DFT results

Mo₂HfCN₂ (I4mm)
functional: MACE-MPA-0 (machine-learned potential)
lowest zone-center optical phonon frequency (negative if imaginary): 96.66 cm⁻¹

cubic dimagnesium silicide, at 6 gigapascals
functional: r2SCAN
lowest zone-center optical phonon frequency (negative if imaginary): 295.8 cm⁻¹